First-principles data

We ran DFT-PBEsol on Ba2MgCd in P4/mmm, tetragonal and found that its longitudinal sound velocity vl (polycrystalline) is 2.808 km s⁻¹, its transverse sound velocity vt of the polycrystalline aggregate is 1.607 km s⁻¹ and its θD^el is 159.2 K.
When a substitutional Ge impurity at the Sb site (GeSb) in Pt4Pd3Sb in C2/m, monoclinic (substituted fraction x = 1/4) is calculated with DFT (r2SCAN), the unit-cell edge length a is 5.643 Å, the lattice parameter b is 5.644 Å, the c-axis length is 8.297 Å, the mean dopant–neighbour distance over the 12 closest atoms is 2.768 Å and the volume change per atom is -1.077 %.
When a neutral Zn antisite on the S site (ZnS) in Zn4SSe3 in P3m1, trigonal (32-atom supercell) is calculated with DFT (r2SCAN), the theoretical largest energy gap near the Fermi level is 0.931 eV and the theoretical energy gap between occupied and unoccupied states is 0.000 eV.
When Pd4Pt5 in I4/mmm, tetragonal is calculated with PET-OMat-S (machine-learned potential), the K0 is 208 GPa.